First-principles data

A Cl atom (bonded to In of the surface; accepting an H bond from O) of reacted HCl (split into Cl (on In) and H (on O)) on amorphous InGaZnO4 surface at a coverage of 6.9 OH per nm² (surface coverage 0.86 nm⁻²) was studied in r2SCAN+rVV10 (remark: one small patch, and a learned potential made the glass; the surface is metastable, as it has a lower form; other products may be lower), where its Cl–In(surf) bond length equals 2.46 Å, its H···acceptor distance of the hydrogen bond accepted from O equals 2.07 Å and its z coordinate relative to the highest non-hydrogen atom of the slab without adsorbate equals 0.9 Å.